Task: estimate the phonons alone in r²SCAN, at 300 K result for N3Y2Zr in No. 164.
Answer: r2SCAN electron mean free path at 300 K, including any spin-orbit correction 8.9 nm and phonon-limited electrical resistivity at 300 K (r2SCAN, including any spin-orbit correction) 21.14 uOhm cm